Calculated properties

Calculations on ZrTi4Ir [C2/m] with DFT (r2SCAN) yield a shortest bond length from Zr to its first coordination sphere of 2.791 Å and a longest Zr bond length in the first coordination shell of 3.213 Å. With DFT (r2SCAN), we obtain for the Zr-Ta-Nb-Co compound Zr₂Ta₂NbCo [C2/m, monoclinic] a shortest bond length from Zr to its first coordination sphere of 3.055 Å and a longest Zr bond length in the first coordination shell of 3.378 Å. Calculations on ZrHfSe₂Te₂ [P2/m, monoclinic] with r²SCAN+rVV10 yield a shortest bond length from Zr to its first coordination sphere of 2.701 Å and a longest Zr bond length in the first coordination shell of 2.898 Å. With r²SCAN+D3(BJ), we obtain for SnZrSe₂Te₂ [Cm, monoclinic] a shortest bond length from Zr to its first coordination sphere of 2.629 Å and a longest Zr bond length in the first coordination shell of 2.984 Å.